formula & symmetry & system & method & remark & N 1s binding energy shift relative to defect-free bulk in the initial-state approximation (single atom 1.2 Å from the defect centre) [eV] & N 1s binding energy shift relative to defect-free bulk in the initial-state approximation (single atom 1.4 Å from the defect centre) [eV] & N 1s binding energy shift relative to defect-free bulk in the initial-state approximation (single atom 2.5 Å from the defect centre) [eV] & N 1s binding energy shift relative to defect-free bulk in the initial-state approximation (single atom 2.6 Å from the defect centre) [eV] & N 1s binding energy shift relative to defect-free bulk in the initial-state approximation (single atom 2.8 Å from the defect centre) [eV] & N 1s binding energy shift relative to defect-free bulk in the initial-state approximation (single atom 2.9 Å from the defect centre) [eV] \\
\hline
wurtzite aluminium nitride & P6$_{3}$mc & Y$_\text{Al}$–N$_\text{i}$, charge +3 & r2SCAN & such values missed their lab check; an unsure alignment & 4.32 & 7.10 & 3.90 & 0.91 & 1.57 & 1.30 \\